Computed values

bond scission of adsorbed CH3CH that gives CH3* and CH* on Si-terminated MoSi2(112) with the tetragonal crystal structure | harmonic transition-state theory on RPBE//rev-vdW-DF2 (remark: the surface itself rearranges) | log10 of the backward rate constant in site⁻¹ s⁻¹ at 300 °C and unit coverages: -10.1
reaction CH3O(a) → CH3(a) + O(a) on PtSi(011), Si termination, b < a < c axis convention | harmonic transition-state theory on r2SCAN+rVV10//rev-vdW-DF2 (remark: the same calculation in rev-vdW-DF2 missed its lab check on barriers; the surface itself rearranges) | log10 of the backward rate constant in site⁻¹ s⁻¹ at 300 °C and unit coverages: -13.2
Al(CH3)Cl2(a) → AlCl2(a) + CH3(a) on the tungsten (110) surface | harmonic transition-state theory on optB88-vdW//rev-vdW-DF2 (remark: the same calculation in rev-vdW-DF2 missed its lab check on barriers; a pose with a barely broken bond is lower; no saddle, as the path falls straight to the products) | log10 of the backward rate constant in site⁻¹ s⁻¹ at 300 °C and unit coverages: 9.7
surface step AlH2(N(CH3)3)* → AlH(N(CH3)3)* + H* on the Rh(111) surface | harmonic transition-state theory on optB88-vdW//rev-vdW-DF2 (remark: the same calculation in rev-vdW-DF2 missed its lab check on barriers) | log10 of the backward rate constant in site⁻¹ s⁻¹ at 300 °C and unit coverages: 12.6
BHF2* → BF2* + H* on Ru(0001) | harmonic transition-state theory on RPBE//rev-vdW-DF2 | log10 of the backward rate constant in site⁻¹ s⁻¹ at 300 °C and unit coverages: 11.9 | log10 γ at 300 °C, γ = reaction probability per gas-surface collision: -0.1
the reaction MoO2* → MoO* + O* on Mo(321) precovered with 16.2 Si per nm², 1.11 nm² cell | harmonic transition-state theory on RPBE//rev-vdW-DF2 (remark: the barrier may be far too high, as the path may not begin at the reactant's lowest pose; the saddle has no imaginary mode on a rigid slab) | log10 of the backward rate constant in site⁻¹ s⁻¹ at 300 °C and unit coverages: -0.9
Al(C2H5)3* + IrF6* -> Al(C2H5)3F* + IrF5* on Al/Ir-terminated IrAl (110) | harmonic transition-state theory on optB88-vdW//rev-vdW-DF2 (remark: the same calculation in rev-vdW-DF2 missed its lab check on barriers; a bond is so stretched that an adsorbate may be little more than its pieces; the barrier may be far too high, as the path may not begin at the reactant's lowest pose; only an estimate, as no saddle converged) | log10 of the backward rate constant in site⁻¹ s⁻¹ at 300 °C and unit coverages: -16.7
reaction Al(CH3)2(Cp)* → Al(CH3)(Cp)* + CH3* on Al-terminated Al3Ti(110) | harmonic transition-state theory on RPBE//rev-vdW-DF2 (remark: no saddle was found on the path; a reactant or product has no intact minimum) | log10 of the backward rate constant in site⁻¹ s⁻¹ at 300 °C and unit coverages: 9.4